Calculated properties

crystal & symmetry & method & remark & enthalpy of mixing ΔH$_{mix}$ from the P4/nmm end members YOF and LaOF [meV per atom] \\
\hline
YLa$_3$O$_4$F$_4$ & I4mm & WC & doubtful: it includes the strain energy of another functional's geometry & 15.62 \\